Q: What does r2SCAN on HSE06 geometries give for the N_O–S_O center in wurtzite ZnO (charge 0, spin 1/2, about Cs symmetry, nucleus: Zn with 1 N at 1.97 Å and 3 O at 2.00 Å, 1.97 Å from the atom with the most spin)?
A: The ⁶⁷Zn electric quadrupole coupling e²qQ/h is -9.96 MHz and the spin density integrated over the atom's Voronoi cell is 0.015 electrons.

Q: What does DD-PBE0 on HSE06 geometries give for the Si_As–Zn_Ga center in zinc-blende GaAs (F-43m, cubic) (charge -1, spin 1/2, about C3v symmetry, nucleus: Zn with 3 As at 2.43 Å and 1 Si at 2.55 Å, part of the defect, 2.55 Å from the atom with the most spin)?
A: The ⁶⁷Zn electric quadrupole coupling e²qQ/h is 15.3 MHz and the spin density integrated over the atom's Voronoi cell is 0.122 electrons.

Q: What does PBEsol on HSE06 geometries give for the Hf_Al–Zn_Al center in 2H-AlN (charge +1, spin 1/2, about Cs symmetry, nucleus: Zn with 4 N at 1.96 to 2.19 Å, part of the defect, 2.19 Å from the atom with the most spin)?
A: The ⁶⁷Zn electric quadrupole coupling e²qQ/h is 41.4 MHz and the spin density integrated over the atom's Voronoi cell is 0.060 electrons.

Task: estimate the HSE06 hybrid DFT result for Ge on Al's site next to Zn on Al's site in alpha-Al2O3 (R-3c) (charge +1, spin 1/2, about C1 symmetry, nucleus: Zn with 6 O at 1.92 to 2.18 Å, part of the defect, 2.08 Å from the atom with the most spin).
Answer: ⁶⁷Zn electric quadrupole coupling e²qQ/h -33.3 MHz, asymmetry parameter η 0.28, spin density integrated over the atom's Voronoi cell 0.131 electrons, integrated s spin density inside the atomic PAW sphere -0.017 electrons, net p-electron spin within the atom's projector augmented-wave sphere -0.018 electrons and d-orbital spin population in the atom's PAW sphere 0.167 electrons

Task: estimate the PBEsol on HSE06 geometries result for the Fe_Ga–Zn_Ga center in wurtzite GaN (P6_3mc, hexagonal) (charge -1, spin 5/2, about Cs symmetry, nucleus: Zn with 4 N at 2.02 to 2.03 Å, part of the defect, 3.17 Å from the atom with the most spin).
Answer: ⁶⁷Zn electric quadrupole coupling e²qQ/h 4.49 MHz and spin density integrated over the atom's Voronoi cell 0.021 electrons